Simulation summary

CCrGaTa in P-6m2, #187, Zr dopant on a Ta site (Zr_Ta), on 1 of 8 sublattice sites
functional: r2SCAN
substitutional energy: -0.35 eV

FeSb4 in C2, Co substituting for Fe, 1 in 6
functional: PBEsol
substitutional energy: -0.18 eV

GeS2 in I-42d, #122, vanadium dopant on a Ge site, on 1 of 16 sublattice sites
functional: LDA
remark: doubtful: it includes the strain energy of another functional's geometry
substitutional energy: -0.80 eV

Co2FeGa2Ir2Mn in P-4m2, #115, Cu dopant on a Mn site (Cu_Mn), on 1 of 4 sublattice sites
functional: MACE-MPA-0 (machine-learned potential)
substitutional energy: 0.80 eV

Ir3Rh2 in I4/mmm, Cu substituting for Rh, 1 in 10
functional: vdW-DF-C09
remark: doubtful: it includes the strain energy of another functional's geometry
substitutional energy: 0.56 eV

CaV4O10 in Pm, Cr substituting for V (site 2 of 4), 1 in 8
functional: r2SCAN
remark: doubtful
substitutional energy: 2.18 eV

Ag2CuAl2 in R3m, Ni substituting for Cu, 1 in 7
functional: r2SCAN
substitutional energy: -0.16 eV

rhombohedral MoS2, Rh dopant on a Mo site (Rh_Mo), on 1 of 16 sublattice sites
functional: r2SCAN+rVV10
remark: doubtful: it includes the strain energy of another functional's geometry
substitutional energy: 4.17 eV

A15 Mo3Si in Pm-3n, W substituting for Si, 1 in 8
functional: rev-vdW-DF2
remark: doubtful: it includes the strain energy of another functional's geometry
substitutional energy: 2.03 eV

Nb7Ti in I4/mmm, #139, Hf dopant on a Nb site (Hf_Nb) (site 1 of 3), on 1 of 28 sublattice sites
functional: HSE06
substitutional energy: 0.43 eV

C5Ta3TiV in R3m, #160, Zr dopant on a Ta site (Zr_Ta) (site 3 of 3), on 1 of 12 sublattice sites
functional: TM
remark: doubtful: it includes the strain energy of another functional's geometry
substitutional energy: -0.44 eV

LaPt6Ga4 in P-6m2, Hg substituting for Ga (9-fold site), 1 in 12
functional: r2SCAN
substitutional energy: 2.44 eV

N2OSi2 in Cmc21, #36, Pd dopant on a Si site (Pd_Si), on 1 of 24 sublattice sites
functional: HSE06
substitutional energy: 9.65 eV

AuIr2Sc4 in R-3m, #166, Cd dopant on an Au site (Cd_Au), on 1 of 4 sublattice sites
functional: HSE06
substitutional energy: 1.24 eV

CsCl-type AlPd, Mg dopant on a Pd site (Mg_Pd), on 1 of 16 sublattice sites
functional: r2SCAN+D3(BJ)-ATM+SOC
substitutional energy: 1.85 eV

AsBiHf4P2 in P-6m2, #187, Ta dopant on a Hf site (Ta_Hf) (3-fold site), on 1 of 16 sublattice sites
functional: r2SCAN+SOC
remark: doubtful: it includes the strain energy of another functional's geometry
substitutional energy: 1.37 eV